DFT results

At the LDA on r²SCAN+rVV10 geometries level, yttrium substituted on the hafnium site at the 180° domain wall on (010) in ferroelectric Pca2_1 HfO2 (with the tetragonal pattern kept and the polar layers in register, at -1% biaxial strain across the polar axis, charge -1, defect at (0, 0, 0) of the non-polar parent's cell, one defect per 53 Å² of wall, wall moving with oxygen staying in its cation tetrahedron) (remark: not checked against measurements) shows a barrier for the same area of wall without the defect of 0.128 eV.
According to r²SCAN+rVV10, Mg-for-Al substitution at the (21-30) 180° domain wall of wurtzite-structure AlN (an IDB* with a kink every 2½ cells, whose step moves those kinks, charge -1, one defect per 123 Å² of wall) (remark: not checked against measurements) has a barrier for the same area of wall without the defect of 1.518 eV.
According to PBEsol on r²SCAN+rVV10 geometries, Hf-for-Ga substitution at the (21-30) 180° domain wall of wurtzite-structure GaN (an IDB* with a kink every 2½ cells, whose step moves those kinks, charge +1, one defect per 87 Å² of wall) (remark: not checked against measurements) has a barrier for the same area of wall without the defect of 1.095 eV.
At the PBEsol on r²SCAN+rVV10 geometries level, C-for-N substitution at the (10-10) 180° domain wall of wurtzite-structure AlN (the zigzag inversion boundary IDB*, at -2% biaxial strain across the polar axis, charge -1, one defect per 92 Å² of wall, wall moving held flat) (remark: not checked against measurements) shows a barrier for the same area of wall without the defect of 3.561 eV.